Simulation summary

DFT (PBE) predicts that LiNi₄Ga [Amm2] has a magnetic moment of 0.00 μB per atom.

r2SCAN meta-GGA predicts that NiZnAs [F4̄3m] has a magnetic moment of 0.00 μB per atom.

r²SCAN+rVV10 predicts that Fr₄Sb₂S₅ [C2] has a magnetic moment of 0.00 μB per atom.

DFT (PBE) gives Sc₂PdIn [Fm3̄m] a magnetic moment of 0.00 μB per atom.